Simulation summary

A neutral O vacancy in Ba2InNbO6 (Fm-3m) (O-rich) was studied in r2SCAN, where its formation enthalpy equals 5.05 eV. A neutral nickel-site vacancy in double perovskite Ba₂NiMoO₆ (Ni-rich) was studied in r2SCAN+U, where its formation enthalpy equals 4.40 eV. A neutral strontium-site vacancy in SrNb₈O₁₄ (Pbam) (Sr-rich) was studied in r2SCAN, where its formation enthalpy equals 5.18 eV. Within r2SCAN, a neutral yttrium-site vacancy in YV₂Al₂₀ (Fd3̄m) (Y-rich) is found to have a formation enthalpy of 2.43 eV. A neutral aluminum-site vacancy in φ-Mn₃Al₁₀ (site 6h at 0.46 0.91 0.25, Al-rich) was studied in r2SCAN (remark: ends as Mn on Al's site beside a vacancy of Mn), where its formation enthalpy equals 1.42 eV. Within r2SCAN, a neutral tantalum-site vacancy in Ca₃Ga₃TaSi₂O₁₄ (P321) (Ta-rich) is found to have a formation enthalpy of 15.97 eV. Within r2SCAN, a neutral sulfur-site vacancy in HP3-SiS₂ (S-rich) is found to have a formation enthalpy of 2.45 eV. Within r2SCAN, a neutral oxygen-site vacancy in Al₁₁O₁₅N (P1) (site 1a at 0.04 0.49 0.23, O-rich) is found to have a formation enthalpy of 6.94 eV.